Co₃PtNi₂ in P2/m, #10 / r²SCAN / longitudinal speed of sound in a polycrystal 5.409 km/s / transverse speed of sound in a polycrystal 2.765 km/s / elastic Debye temperature 406.7 K
MnCr₃Pt₁₂ in Im3̄m, #229 / MACE-MPA-0 (machine-learned potential) / longitudinal speed of sound in a polycrystal 4.641 km/s / transverse speed of sound in a polycrystal 2.373 km/s / elastic Debye temperature 320.2 K